Computed values

## non-polar orthorhombic (Pbcn) HfO2, clamped to the polar phase's (001) plane at +2% biaxial strain, in its own lowest orientation
r2SCAN+rVV10 results
average Bader charge of Hf: 2.75 e
average Bader charge of O: -1.38 e

## amorphous In-Ga-Zn-O (In:Ga:Zn = 2:2:1), Ga atom (bonded to 4 O at 1.83 to 1.94 Å), defect-free, quenched sample 7
LAK on r2SCAN geometries results
remark: such values missed their lab check; a learned potential made the glass
⁷¹Ga quadrupolar coupling constant C_Q: 20.0 MHz

## amorphous ternary oxide containing gallium and zinc in a mole ratio of 1 to 1, O atom (bonded to 2 Ga and 1 Zn; 3.30 Å from the defect) at interstitial H (charge -1; as a hydroxyl; nearest metals Ga at 2.2 Å, Ga at 2.4 Å, Zn at 2.4 Å, Zn at 2.6 Å and Zn at 2.7 Å)
HSE06 on r2SCAN geometries results
remark: such values missed their lab check; a learned potential made the glass; metals trap two of the electrons, and in HSE06 such forms are almost never as stable as charge +1; includes a lasting rearrangement of the glass
¹⁷O NMR quadrupolar coupling parameter C_Q: -5.22 MHz

## amorphous ternary oxide containing indium and zinc in a mole ratio of 1 to 1, In atom (bonded to 6 O; to 5 O without the defect; 2.78 Å from the defect) at an O vacancy holding two H (charge +2; as one H on metal and a hydroxyl; the missing O was bonded to 4 In; nearest metals In at 2.0 Å, In at 2.1 Å, In at 2.4 Å, In at 2.6 Å and In at 3.5 Å)
r2SCAN results
remark: not checked against measurements; a learned potential made the glass; without the cell's charged background, about 0.2 eV higher per unit of positive charge; with the core hole its sign may differ
In 1s binding energy shift in the initial-state approximation, relative to the In mean in the pristine film: 0.05 eV
In 1s binding energy shift in the initial-state approximation, relative to the same atom without the defect: 0.19 eV

## *CH2CNHC → *CH2CNC + *H over Ni(111)
optB88-vdW//rev-vdW-DF2 results
remark: the same calculation in rev-vdW-DF2 missed its lab check
energy barrier for the surface reaction from the adsorbed initial state: 1.21 eV

## a-InGaZnO4 model prepared by cooling at 270 K/ps, O atom (neighbours Ga at 1.83 Å (which has 3 O), In at 2.17 Å (6 O), In at 2.21 Å (5 O), In at 2.21 Å (6 O); 2.88 Å from the defect) at an O vacancy (charge +1; the missing O was bonded to 1 In, 1 Ga and 1 Zn; nearest metals Zn at 1.7 Å, Ga at 2.1 Å, In at 2.5 Å, Ga at 3.2 Å and Ga at 3.5 Å)
HSE06 on r2SCAN geometries results
remark: a learned potential made the glass; this form is never the stable one in HSE06
spin-up minus spin-down s-electron count in the atomic PAW sphere: 0.006 electrons
spin-up minus spin-down p occupancy of the atom's PAW sphere: 0.059 electrons

## NF3 adsorbed on dried amorphous SiO2, with strained, exposed Si and 1.4 free OH per nm², coverage 0.69 per nm², intact
rev-vdW-DF2//r2SCAN+rVV10 results
remark: the same calculation in r2SCAN+rVV10 missed its lab check; one small patch, and a learned potential made the glass; the surface is metastable, as it has a lower form; at best metastable, as a reacted form is lower in r2SCAN+rVV10
E_ads (negative for stable adsorption): -0.25 eV

## B interstitial in an Mo(110)/amorphous Al2O3/Mo(110) stack, 1.6 Å from the electrode's outer plane at interface 1, 8.9×10¹³ per cm²
r2SCAN results
remark: one site in one model; includes a wider rearrangement of the stack; not checked against measurements
formation energy at the electrode's Fermi level (against α-rhombohedral B): -0.09 eV

## elementary step *SiO → *O + *Si on the Al-terminated (110) surface of Al3Ta
rev-vdW-DF2 results
remark: this method missed its lab check
energy barrier for the surface reaction from the adsorbed initial state: 0.08 eV
transition-state energy relative to the gas-phase reactant: -2.12 eV

## V_O in a-In-Zn-O (In:Zn = 2:1), 168-atom sample no. 7
r2SCAN + transition-state theory results
remark: a learned potential made the glass; not checked against measurements; corrected for the glass's own relaxation
diffusion activation energy of the defect (charge state +2, 100–400 °C): 1.04 eV
log10 of the diffusion pre-exponential factor D0 in cm²/s, charge state +2, 100 to 400 °C: -1.7

## isolated neutral V–Hg diatomic system, lowest electronic state found
scalar-relativistic r2SCAN results
highest occupied one-electron energy level at an internuclear separation of 0.7 Å: -3.70 eV
highest occupied one-electron energy level at an internuclear separation of 0.8 Å: -2.75 eV
highest occupied one-electron energy level at an internuclear separation of 0.9 Å: -2.46 eV
highest occupied one-electron energy level at an internuclear separation of 1 Å: -2.62 eV
highest occupied one-electron energy level at an internuclear separation of 1.1 Å: -2.92 eV
highest occupied one-electron energy level at an internuclear separation of 1.2 Å: -4.56 eV

## amorphous ternary oxide containing indium and gallium in a mole ratio of 3 to 1, O atom (neighbours In at 2.03 Å (which has 6 O), In at 2.06 Å (4 O), In at 2.39 Å (6 O), In at 2.42 Å (6 O); 2.51 Å from the defect) at an O vacancy holding two H (charge 0; as two H on metals; the missing O was bonded to 3 In; nearest metals In at 1.9 Å, In at 2.1 Å, In at 2.1 Å, In at 3.7 Å and In at 3.7 Å)
r2SCAN ΔSCF results
remark: not checked against measurements; a learned potential made the glass
XPS chemical shift ΔEb of the O 1s level relative to its mean in the defect-free film: -0.43 eV

## rutile SnO2 in P4_2/mnm, No. 136, interstitial Ru
r2SCAN with HSE06 band edges results
remark: a lower state may be missing; less sure for a partly filled d or f shell; an unsure finite-size correction; the host's gap may be too narrow
trap level Et − Ev (3+/4+): 0.92 eV
trap depth Ec − Et (3+/4+): 1.93 eV
trap level Et − Ev (2+/3+): 1.76 eV
trap depth Ec − Et (2+/3+): 1.09 eV

## atomic O adsorbed on Mo(110) precovered with 6.2 O per nm², 1.12 nm² cell
r2SCAN+rVV10//rev-vdW-DF2 results
remark: the same calculation in rev-vdW-DF2 missed its lab check on clean surfaces
formation energy relative to H2O(g) and H2(g): -1.62 eV
change in adsorption energy relative to the clean surface (positive = weaker binding): 0.30 eV

## gaseous SnMe(OMe)3, name: trimethoxo(methyl)tin
binary-encounter-Bethe (BEB) theory on Hartree-Fock orbitals with an ωB97M-V threshold results
remark: not checked against measurements
total electron-impact ionization cross section at 70 eV: 19.2 Å²
total electron-impact ionization cross section at 100 eV: 19.1 Å²
total electron-impact ionization cross section at 200 eV: 15.6 Å²
total electron-impact ionization cross section at 500 eV: 9.32 Å²
total electron-impact ionization cross section at 1000 eV: 5.69 Å²

## Si3Ge (P-4m2) with Al on 3.12% of the Ge sites (3.8×10²⁰ cm⁻³), ordered alloy, periodic array of neutral dopants, at the undoped r2SCAN lattice, no spin-orbit coupling
HSE06 on r2SCAN geometries results
remark: not checked against measurements
rms hole–defect scattering matrix element of the dopant multiplied by supercell volume Ω, for q = 0.49 Å⁻¹ at 0.25 eV from the valence band maximum: 23 eV Å³